First-principles data

Compound & Symmetry & Theory & Result \\
\hline
Ag2Pd3Y2 & C2/m, No. 12 & r²SCAN & main component Vzz of the EFG tensor at Y -4.46 ×10²¹ V/m²; asymmetry parameter of the electric field gradient at Y 0.86; main component Vzz of the EFG tensor at Ag -5.22 ×10²¹ V/m²; asymmetry parameter of the electric field gradient at Ag 0.55 \\
full-Heusler Co2FeGe & - & r²SCAN & volume 11.6 Å³ per atom \\
Sc3MoMn8 & P1 & r²SCAN & net spin moment 0.00 μ_B/atom \\
ZrSnSe3 & C2/m & r2SCAN+rVV10 & shear modulus 15.2 GPa; Young's modulus 38.9 GPa; ν 0.28; ρ 5.12 g/cc; bulk modulus −V(∂P/∂V) 27.9 GPa; universal anisotropy index A^U 1.6 \\
C15H14O7 & P21, No. 4 & r2SCAN+rVV10 & average Bader volume of C 7.6 Å³; average Bader volume of H 6.4 Å³; average Bader volume of O 16.7 Å³ \\
Fr2PdF5 & P4/mmm & r2SCAN shifted to the HSE06 gap & static index of refraction (electronic only) 1.77; high-frequency dielectric constant 3.15; refractive index at 589 nm 1.95; long-wavelength birefringence 0.517; birefringence Δn at 589 nm 0.906; direct absorption edge (α = 1 μm⁻¹) 3.01 eV \\
AlB8Hf3 & P6/mmm, No. 191 & r²SCAN & computed band-gap energy 0.00 eV \\
AgIrF5 & C2/c & r²SCAN & K0 31 GPa \\